Simulation summary

optB88-vdW on rev-vdW-DF2 geometries run on clean silver (111) surface, ordered monolayer of the carboxylic acid C8H8O2 (R-COOH → RCOO* + ½ H2, R = benzyl), areal density 3.47 nm⁻², 1-molecule supercell (remark: this kind of calculation missed its lab check; such changes were mostly too negative; noisy by about 0.05 eV) finished: change in work function on coating = -0.20 eV
BEEF-vdW on rev-vdW-DF2 geometries run on uncovered (110) surface of SnO₂ with the rutile structure, ordered monolayer of the alcohol C18H38O (R-OH → RO* + H*, R = octadecyl, H* on a surface anion), areal density 3.11 nm⁻², 2-molecule supercell (remark: this kind of calculation missed its lab check; sensitive to the slab's thickness; such changes were mostly too negative) finished: change in work function on coating (the step in the vacuum level, with no band bending) = -1.15 eV
rev-vdW-DF2 run on bare monoclinic ZrO2(001), ordered monolayer of the alcohol C18H38O (R-OH → RO* + H*, R = octadecyl, H* on a surface anion), 3.73 molecules per nm², 1 per cell (remark: this kind of calculation missed its lab check; such changes were mostly too negative; the surface may rebuild to a lower form) finished: change in work function on coating (the step in the vacuum level, with no band bending) = -1.34 eV
BEEF-vdW on rev-vdW-DF2 geometries run on bare WC(0001), ending in W, ordered monolayer of the phosphonic acid C12H27O3P (R-PO(OH)2 → RPO3H* + ½ H2, R = dodecyl), areal density 3.9 nm⁻², 2-molecule supercell (remark: this kind of calculation missed its lab check; such changes were mostly too negative) finished: change in work function on coating = -2.64 eV
r²SCAN+rVV10 on rev-vdW-DF2 geometries run on bare Al(111), ordered monolayer of the carboxylic acid C12H24O2 (R-COOH → RCOO* + ½ H2, R = undecyl), 4.84 molecules per nm², 1 per cell (remark: this kind of calculation missed its lab check; such changes were mostly too negative; a thicker slab binds a little more weakly) finished: change in work function on coating = -1.86 eV
rev-vdW-DF2 run on bare Rh(111), ordered monolayer of the phosphonic acid C11H23O3P (R-PO(OH)2 → RPO3H* + ½ H2, R = undec-10-enyl), 4.02 molecules per nm², 1 per cell (remark: this kind of calculation missed its lab check; such changes were mostly too negative) finished: change in work function on coating = -1.47 eV
BEEF-vdW on rev-vdW-DF2 geometries run on bare RuO₂(110) surface, ordered monolayer of the amine C12H27N (R-NH2 → RNH2*, R = dodecyl), areal density 3.4 nm⁻², 2-molecule supercell (remark: this kind of calculation missed its lab check; r2SCAN+rVV10's magnetism here may be an artefact; such changes were mostly too negative; without spin, though the layer may be magnetic) finished: change in work function on coating = -1.87 eV
r²SCAN+rVV10 on rev-vdW-DF2 geometries run on β-Si3N4(0001) with 6.0 OH and 6.0 NH per nm², ordered monolayer of the silanetriol C11H27NO3Si (O-H* + R-Si(OH)3 → O-Si(OH)2R* + H2O, R = 11-aminoundecyl), 2 molecules per nm², 1 per cell (remark: this kind of calculation missed its lab check; such changes were mostly too negative; the silanes aren't cross-linked) finished: change in work function on coating (the step in the vacuum level, with no band bending) = -1.37 eV
r²SCAN+rVV10 on rev-vdW-DF2 geometries run on uncovered (110) surface of TiO₂ with the rutile structure, ordered monolayer of the phosphonic acid C4H11O3P (R-PO(OH)2 → RPO3H* + H*, R = butyl, H* on a surface anion), areal density 2.61 nm⁻², 1-molecule supercell (remark: this kind of calculation missed its lab check; sensitive to the slab's thickness; such changes were mostly too negative) finished: change in work function on coating (the step in the vacuum level, with no band bending) = -1.19 eV
BEEF-vdW on rev-vdW-DF2 geometries run on clean (11̄02) facet of α-phase Al₂O₃, ordered monolayer of the amine C18H39N (R-NH2 → RNH2*, R = octadecyl), areal density 4.11 nm⁻², 1-molecule supercell (remark: this kind of calculation missed its lab check; such changes were mostly too negative) finished: change in work function on coating (the step in the vacuum level, with no band bending) = -2.16 eV
optB88-vdW on rev-vdW-DF2 geometries run on bare Mo(110), ordered monolayer of the carboxylic acid C8H8O2 (R-COOH → RCOO* + ½ H2, R = benzyl), 4.09 molecules per nm², 2 per cell (remark: this kind of calculation missed its lab check; such changes were mostly too negative; noisy by about 0.05 eV; a carboxylate has bent over, and binds through its carbon too) finished: change in work function on coating = -0.65 eV
r²SCAN+rVV10 on rev-vdW-DF2 geometries run on bare (0001) surface of θ-TaN ending in an Ta layer, ordered monolayer of the thiol C18H38S (R-SH → RS* + ½ H2, R = octadecyl), areal density 4.48 nm⁻², 1-molecule supercell (remark: this kind of calculation missed its lab check; such changes were mostly too negative) finished: change in work function on coating = -2.07 eV